With DFT (LDA), we obtain for BaGa$_{2}$Au$_{3}$ [P$\bar{3}$m1] a formation energy of -0.50 eV/atom.